We ran r2SCAN+rVV10 on the band of the O-H stretch of OH bonded to Si (the higher in wavenumber of 2 such; one mode per cell) at the reacting site after the step Zn-O-H* + HfCl4 → Zn-O-HfCl3* + HCl (earlier: ZnMe2 binds at O-H and loses Me as CH4, then H2O replaces the grafted group's Me with OH, releasing CH4) on low-cristobalite SiO2(101) (single-silanol coverage: 4.9 nm⁻²) (1.6 nm² supercell) (remark: not checked against measurements; the product may have lower forms) and found that its out-of-plane IR intensity per cell is 43 km/mol.
We ran DFT (PBEsol) on the band of the skeletal bend at N bonded to two C and two Ru (mixed with the antisymmetric Ru-N stretch of N bonded to two C and two Ru; the lower in wavenumber of 2 such; one mode per cell) at the reacting site after the step SiMe3(NMe2) → SiMe3* + NMe2* on Ru(0001) surface with a (2×2) overlayer of O in hcp hollows at 0.25 ML coverage (1.0 nm² supercell) (remark: not checked against measurements; the product may have lower forms) and found that its out-of-plane IR intensity per cell is 0.0 km/mol.
We ran DFT (PBEsol) on the band of the Hf-O stretch of O bonded to Hf and three Mg (mixed with the Mg-O stretch of O bonded to Hf and three Mg; skeletal bend at Mg bonded to six O; one mode per cell) at the reacting site after the step O-H* + HfCl4 → O-HfCl3* + HCl on hydroxyl-terminated MgO(111) (bridging OH, 13.1 nm⁻²) (0.9 nm² supercell) (remark: not checked against measurements; the product may have lower forms) and found that its out-of-plane IR intensity per cell is 42 km/mol.
When the band of the Mo-Cl stretch of Cl bonded to Mo (one mode per cell) at the reacting site after the step MoO2Cl2 → MoO2Cl* + Cl* on Ge(100)-p(2×2) (clean, buckled dimers) (1.3 nm² supercell) is calculated with r2SCAN+rVV10 (remark: not checked against measurements; the product may have lower forms), the out-of-plane IR intensity per cell is 44 km/mol.